Calculated properties

diamond cubic silicon, point defect Siᵢ, charge -1, spin 1/2, about C2v symmetry, nucleus: Si with 4 Si at 2.35 to 2.36 Å, 5.99 Å from the atom with the most spin, mean of 4 alike
functional: HSE
remark: probably depends on the cell's size; sensitive to the k-mesh; the isotropic part lacks core polarization
isotropic ²⁹Si hyperfine coupling a: -7.89 MHz
axial ²⁹Si hyperfine coupling b (A∥ = a + 2b): 0.09 MHz